First-principles data

formula  symmetry  case  theory  result
bixbyite In$_{2}$O$_{3}$  Ia$\bar{3}$, No. 206  Cu atom occupying an In lattice site (Cu$_{In}$), charge -1, spin 1/2, on the In site with 6 O at a mean 2.19 Å, about C2 symmetry, nucleus: In with 6 O at 2.13 to 2.27 Å, 3.41 Å from the atom with the most spin, mean of 2 alike  PBEsol on HSE06 geometries  quadrupole coupling eQVzz/h of ¹¹⁵In 144 MHz; net spin on the atom (in its Voronoi cell) -0.001 electrons
InGaZnO4  P2/m  Al on Ga's site next to a vacancy of Ga, Ga and Zn ordered in rows, charge -2, spin 1/2, about Cs symmetry, nucleus: In with 6 O at 2.16 to 2.24 Å, 3.08 Å from the atom with the most spin  HSE06  quadrupole coupling eQVzz/h of ¹¹⁵In 197 MHz; field-gradient asymmetry η 0.52; net spin on the atom (in its Voronoi cell) -0.002 electrons; net s spin on the atom (in its PAW sphere) -0.001 electrons; net p spin on the atom (in its PAW sphere) -0.002 electrons